Computed values

With DFT (PBEsol), we obtain for a neutral Fe_i center in iron (Fe) (Fm-3m, No. 225) (calculated in a cell of 27 atoms) (remark: doubtful) a largest atomic spin magnetic moment of 1.812 μB.
With WC, we obtain for a neutral v_Al center in ordered Sc0.75Al0.25N (R-3m, No. 166) (calculated in a cell of 32 atoms) (remark: doubtful: the moment doesn't fit the electron count, so bands are partly filled on this k-mesh) a total spin magnetic moment of the cell of 0.853 μB and a largest atomic spin magnetic moment of 0.106 μB.